DFT results

HfZrB2 (Amm2)
functional: PET-OMAD-S (machine-learned potential)
shear modulus (Hill average): 126.1 GPa
Young's modulus (Hill average): 302.3 GPa
Poisson's ratio (Hill average): 0.198
longitudinal speed of sound in a polycrystal: 5.986 km/s
transverse speed of sound in a polycrystal: 3.672 km/s
elastic Debye temperature: 514.2 K